First-principles data

With harmonic transition-state theory on r2SCAN+rVV10//rev-vdW-DF2, we obtain for the dissociation of adsorbed CH3C(CH)C(CH2)CH2 into adsorbed CH3C(C)C(CH2)CH2 and H on Ru(10-15) (remark: the same calculation in rev-vdW-DF2 missed its lab check on barriers) a log10 of the forward rate coefficient in s⁻¹ at 200 °C of 13.0, a log10 of the forward rate coefficient in s⁻¹ at 300 °C of 13.1, a log10 of the forward rate coefficient in s⁻¹ at 400 °C of 13.1 and a log10 of the reverse rate constant in s⁻¹ at 300 °C, per site at unit coverages of 5.2.
With harmonic transition-state theory on rev-vdW-DF2, we obtain for the elementary step *HCl + *O → *OH + *Cl on the Ni-terminated (100) surface of δ-phase Ni2Si (b < a < c setting) (remark: this method missed its lab check on barriers) a log10 of the forward rate constant in s⁻¹ at 200 °C, per site at unit coverages of 10.2, a log10 of the forward rate constant in s⁻¹ at 300 °C, per site at unit coverages of 10.5, a log10 of the forward rate constant in s⁻¹ at 400 °C, per site at unit coverages of 10.8 and a log10 of the reverse rate constant in s⁻¹ at 300 °C, per site at unit coverages of 2.1.
Calculations on the reaction Al(CH3CH(CH2)CH3)2(N(CH3)2)* → Al(CH3CH(CH2)CH3)(N(CH3)2)* + CH3CH(CH2)CH3* on Al-terminated Al3Ti(110) with harmonic transition-state theory on optB88-vdW//rev-vdW-DF2 (remark: the same calculation in rev-vdW-DF2 missed its lab check on barriers) yield a log10 of the forward rate coefficient in s⁻¹ at 200 °C of 11.0, a log10 of the forward rate coefficient in s⁻¹ at 300 °C of 11.2, a log10 of the forward rate coefficient in s⁻¹ at 400 °C of 11.4, a log10 of the reverse rate constant in s⁻¹ at 300 °C, per site at unit coverages of 8.0 and a base-10 logarithm of the reactive sticking coefficient at 300 °C of 0.0.
With harmonic transition-state theory on rev-vdW-DF2, we obtain for SiH2I2* → SiHI2* + H* on Co/Si-terminated CoSi(100) (remark: this method missed its lab check on barriers; an adsorbate has partly split; it probably has a faster way to split; an earlier saddle may be higher) a log10 of the forward rate coefficient in s⁻¹ at 200 °C of 6.7, a log10 of the forward rate coefficient in s⁻¹ at 300 °C of 7.8 and a log10 of the forward rate coefficient in s⁻¹ at 400 °C of 8.6.